| compound | case | functional | remark | d(Mo–Cl) at the TS (bond cleaved) [angstrom] | lower bound on the imaginary frequency of the transition state [cm^-1] |
|---|---|---|---|---|---|
| clean nickel (111) surface | reaction MoCl5 → MoCl4* + Cl* (dissociative adsorption), in-plane supercell area 0.83 nm² | r²SCAN+rVV10 | - | 3.03 | 74 |
| bare cubic TaN(100), distorted | reaction MoO2Cl2 → MoO2Cl* + Cl* (dissociative adsorption), in-plane supercell area 1.54 nm² | r²SCAN+rVV10 | its electronic state is in doubt; other bonds change too; the ideal slab's distortion is peculiar to this cell; the saddle may be that of another motion | 3.82 | 70 |